monoclinic ZrO₂ (P2₁/c), O–Ti defect pair (Oᵢ–Ti_{Zr}), defect charge +2, C1 point symmetry | RPBE at r2SCAN's lattice | average distance between the defect O atom and 2 neighboring O atoms 1.484 Å